Within r2SCAN+U, DyCrO3 [Pnma] (at 600 K) is found to have a phonon thermal conductivity of 4.4 W/m-K, a phonon thermal conductivity of the isotopically pure crystal of 4.5 W/m-K, a κph with boundary scattering for 100 nm grains of 3.2 W/m-K, a lattice thermal diffusivity of 1.3 mm²/s, a heat capacity at constant volume (Cv) of 3.52 MJ/(m³ K) and an anharmonic linewidth/frequency (heat-capacity-weighted, %) of 3.1.